Computed values

formula & symmetry & case & method & remark & result \\
\hline
rutile GeO2 & P42/mnm & vacancy of Ge next to a vacancy of O, charge -1, spin 1/2, about Cs symmetry, nucleus: Ge with 6 O at 1.87 to 1.95 Å, 3.36 Å from the atom with the most spin & HSE06 & - & quadrupole coupling eQVzz/h of ⁷³Ge 17.5 MHz; field-gradient asymmetry η 0.84; net spin on the atom (in its Voronoi cell) 0.000 electrons \\
α-quartz SiO$_{2}$ & P3$_{2}$21, #154 & $\mathrm{Ge_{Si}}$–$\mathrm{C_{Si}}$ center, charge +1, spin 1/2, about C1 symmetry, nucleus: Ge with 4 O at 1.71 to 1.82 Å, part of the defect, 4.14 Å from the atom with the most spin & HSE06 & - & quadrupole coupling eQVzz/h of ⁷³Ge -57.6 MHz; field-gradient asymmetry η 0.14; net spin on the atom (in its Voronoi cell) 0.000 electrons \\
sapphire (Al$_{2}$O$_{3}$) & - & $\mathrm{H_{i}}$–$\mathrm{Ge_{Al}}$ center, charge -1, spin 1/2, about C3 symmetry, nucleus: Ge with 1 H at 1.48 Å and 3 O at 1.95 Å, part of the defect and with the most spin & PBEsol on HSE06 geometries & - & quadrupole coupling eQVzz/h of ⁷³Ge 110 MHz; net spin on the atom (in its Voronoi cell) 0.428 electrons \\
hexagonal GaN & - & $\mathrm{V_{Ga}}$–$\mathrm{Ge_{Ga}}$ center, charge 0, spin 1, about C1 symmetry, nucleus: Ge with 4 N at 1.79 to 1.91 Å, part of the defect, 5.12 Å from the atom with the most spin & r²SCAN on HSE06 geometries & - & quadrupole coupling eQVzz/h of ⁷³Ge 35.7 MHz; net spin on the atom (in its Voronoi cell) 0.000 electrons \\
β-Si3N4 & P63/m & Ge on Si's site, charge -1, spin 1/2, about Cs symmetry, nucleus: Ge with 4 N at 1.88 to 1.92 Å, part of the defect and with the most spin & DD-PBE0 on HSE06 geometries & this charge is never the stable one & quadrupole coupling eQVzz/h of ⁷³Ge -24.4 MHz; net spin on the atom (in its Voronoi cell) 0.343 electrons \\